Simulation summary

When monoclinic SrNpF5 (Cc, no. 9) is calculated with r2SCAN, the crystal density is 7.26 g/cc and the cohesive energy is 5.70 eV/atom.
We ran r2SCAN on monoclinic rhodium monosilicide (RhSi) (P2_1/c, no. 14) and found that its total magnetic moment per atom is 0.00 μ_B/atom.
We ran HSE06 on rhombohedral lunar caustic (AgNO3) (R-3c, no. 167) and found that its total magnetic moment per atom is 0.00 μ_B/atom.
When SrRh6As4 (I4mm) is calculated with r2SCAN, the formation energy per atom is -0.48 eV/atom.